DFT results

We ran rev-vdW-DF2 on the elementary step CH3NC* + * → CH2NC* + H* on Ru(0001) (remark: not checked against measurements) and found that its reaction energy with each species adsorbed separately is -0.01 eV.

We ran rev-vdW-DF2 on the reaction cyclo[C(CH2CH3)CH2CHCHCHCH]* → PhEt* + H* on Mo(111) (PhEt: ethylbenzene) (remark: not checked against measurements) and found that its reaction energy with each species adsorbed separately is -0.51 eV.